Simulation summary

Within transition-state theory on rev-vdW-DF2//r2SCAN+rVV10, the reaction C6H15Si* + H2O → C6H16OSi + H* at a full inhibitor layer of butyl(dimethylamino)dimethylsilane (bound by SiMe2(nBu)(NMe2) + H* → SiC6H15* + C2H7N; 2.5 per nm²) on amorphous HfO₂ surface with an OH density of 6.7 nm⁻² (A = 1.19 nm², P = 10 Pa) (remark: r2SCAN+rVV10 missed its lab check on layers' densities and losses; one patch of a glass that a learned potential made; other bonds change too; the loss may only thin the layer; the saddle may be that of another motion; with estimated vibrations) is found to have a log10 of the net rate per site in s⁻¹ at 150 °C, ignoring competing reactions of -2.6, a log10 of the net rate per site in s⁻¹ at 250 °C, ignoring competing reactions of -1.8, a log10 of the net rate per site in s⁻¹ at 350 °C, ignoring competing reactions of -1.4 and a log10 of the net rate per site in s⁻¹ at 450 °C, ignoring competing reactions of -1.1.

The reaction [C2H5O]* + HfI4 → I* + [C2H5O]HfI3 at a full inhibitor layer of ethanol (bound by EtOH → C2H5O* + ½ H2; 6.7 per nm²) on W (110), bare (A = 1.48 nm², P = 10 Pa) was studied in transition-state theory on optB88-vdW//r2SCAN+rVV10 (remark: not checked against measurements; a lower path may exist; from a constrained structure, not a true saddle; the separated products may be too high; the top may be a constrained point on the way into the layer; with estimated vibrations), where its log10 of the net rate per site in s⁻¹ at 150 °C, ignoring competing reactions equals -8.4, its log10 of the net rate per site in s⁻¹ at 250 °C, ignoring competing reactions equals -7.2 and its log10 of the net rate per site in s⁻¹ at 350 °C, ignoring competing reactions equals -6.3.

The reaction Ru(EtCp)2 → C14H17Ru* + H* (by C-H scission, on the surface's metal atoms; Ru(EtCp)2 = bis(ethylcyclopentadienyl)ruthenium) at a full inhibitor layer of CF3C2H4SH (bound by CF3C2H4SH → C3H4SF3* + ½ H2; 5.6 per nm²) on clean TiN(100) (A = 1.78 nm², P = 10 Pa) was studied in transition-state theory on optB88-vdW//r2SCAN+rVV10 (remark: not checked against measurements; from a constrained structure, not a true saddle; the final products' energy is unknown; with estimated vibrations), where its log10 of the net rate per site in s⁻¹ at 150 °C, ignoring competing reactions equals -70.5, its log10 of the net rate per site in s⁻¹ at 250 °C, ignoring competing reactions equals -57.2 and its log10 of the net rate per site in s⁻¹ at 350 °C, ignoring competing reactions equals -48.1.

Within transition-state theory on rev-vdW-DF2//r2SCAN+rVV10, the reaction N-H* + HfCp(NMe2)3 → N-Hf(NMe2)3* + CpH (HfCp(NMe2)3 = (cyclopentadienyl)tris(dimethylamido)hafnium) on (101) face of α-cristobalite (SiO₂) bearing 4.9 NH₂ groups per square nanometer (A = 1.63 nm², P = 10 Pa) (remark: this method missed its lab check on sticking probabilities; a higher saddle may lie on the way; a lower path may exist; the slab has a lower form; the surface is metastable, as it has a lower form; with estimated vibrations) is found to have a log10 of the net rate per site in s⁻¹ at 150 °C, ignoring competing reactions of -14.5, a log10 of the net rate per site in s⁻¹ at 250 °C, ignoring competing reactions of -12.5, a log10 of the net rate per site in s⁻¹ at 350 °C, ignoring competing reactions of -11.2 and a log10 of the net rate per site in s⁻¹ at 450 °C, ignoring competing reactions of -10.2.